Calculated properties

Task: estimate the dielectric-dependent PBE0 result for a-Si₀.₈Ga₀.₂O₁.₆₃N₀.₁₈ on GaSb (remark: a learned potential made the glass; this method failed its lab check).
Answer: calculated band gap of the dielectric 7.740 eV

Q: What does dielectric-dependent PBE0 give for amorphous B0.6Ti0.4O1.7 on GaAs (remark: a learned potential made the glass; this method failed its lab check)?
A: The calculated band gap of the dielectric is 6.527 eV.

Task: estimate the dielectric-dependent PBE0 result for a-Ge₀.₅Ta₀.₅O₁.₉₃N₀.₂₁ on GaN (remark: a learned potential made the glass).
Answer: calculated band gap of the dielectric 5.356 eV

Task: estimate the dielectric-dependent PBE0 result for a-Zr₀.₇Sc₀.₃O₁.₈₅ on 4H-SiC (remark: a learned potential made the glass).
Answer: calculated band gap of the dielectric 5.686 eV

Q: What does dielectric-dependent PBE0 give for a-Sr₀.₇Ta₀.₃O₁.₄₅ on GaN (remark: a learned potential made the glass)?
A: The calculated band gap of the dielectric is 5.495 eV.

Task: estimate the dielectric-dependent PBE0 result for a-NbO₁.₅₂N₀.₆₅ on 4H-SiC (remark: a learned potential made the glass).
Answer: calculated band gap of the dielectric 3.604 eV

Q: What does dielectric-dependent PBE0 give for a-Ga₀.₉Ti₀.₁O₁.₁₃N₀.₂₈ on Ge (remark: a learned potential made the glass; this method failed its lab check)?
A: The calculated band gap of the dielectric is 3.961 eV.

Task: estimate the dielectric-dependent PBE0 result for a-SiO₀.₄₄N₁.₀₄ on WSe₂ monolayer (remark: a learned potential made the glass; this method failed its lab check).
Answer: calculated band gap of the dielectric 5.788 eV

Task: estimate the dielectric-dependent PBE0 result for a-Si₀.₉Sn₀.₁O₂ on GaN (remark: a learned potential made the glass).
Answer: calculated band gap of the dielectric 9.520 eV

Q: What does dielectric-dependent PBE0 give for a-Ta₀.₉Zr₀.₁O₂.₄₅ on 4H-SiC (remark: a learned potential made the glass)?
A: The calculated band gap of the dielectric is 5.625 eV.

Q: What does dielectric-dependent PBE0 give for a-CaO on InAlAs₂ (remark: a learned potential made the glass; this method failed its lab check)?
A: The calculated band gap of the dielectric is 4.768 eV.

Task: estimate the dielectric-dependent PBE0 result for amorphous HfSiO4 on 4H-SiC (remark: a learned potential made the glass).
Answer: calculated band gap of the dielectric 7.560 eV

Task: estimate the dielectric-dependent PBE0 result for a-Er₂Zr₂O₇ on GaN (remark: a learned potential made the glass; 4f levels left out).
Answer: calculated band gap of the dielectric 5.840 eV

Q: What does dielectric-dependent PBE0 give for amorphous AlBO3 on GaN (remark: a learned potential made the glass)?
A: The calculated band gap of the dielectric is 8.482 eV.

Task: estimate the dielectric-dependent PBE0 result for a-Ca₀.₈Ta₀.₂O₁.₁₁N₀.₁₂ on GaN (remark: a learned potential made the glass).
Answer: calculated band gap of the dielectric 4.711 eV

Q: What does dielectric-dependent PBE0 give for a-Al₂Hf₂O₇ on WS₂ monolayer (remark: a learned potential made the glass; this method failed its lab check)?
A: The calculated band gap of the dielectric is 6.642 eV.